Calculated properties

Crystal & Space group & System & Functional & Remark & Work function [eV] & lab value \\
\hline
FeB4 & Pnnm & (010) surface, 7.9 Å film & DFT (PBE) & doubtful & 5.77 & - \\
stumpflite (PtSb) & - & (112̄0) slab, film thickness 8.5 Å & AM05 & - & 4.62 & - \\
NbWMo2 & Cmm2 & (010) surface, 6.8 Å film & WC & - & 4.50 & - \\
TaC (110) surface & #216 & film thickness 8.5 Å & WC & - & 4.03 & TaC (Fm-3m): work function 3.7 eV (approximate, in vacuum) \\
ZrSnS₂Se₂ & #6 & two-dimensional crystal, 1-layer slab & DFT (LDA) & doubtful & 6.35 & - \\
CuO & P42/mmc & (101) surface, 7.7 Å film & rev-vdW-DF2 & - & 5.63 & CuO (C2/c): work function 5.34 eV (photoelectric threshold of semiconductor, surface possibly not fully clean) \\
TiVO4 & Cmmm & (100) surface, 12.9 Å film & DFT (PBEsol) & - & 5.73 & - \\
TiPtGe₂ (100) surface & #31 & film thickness 7.4 Å & DFT (PBEsol) & - & 4.47 & - \\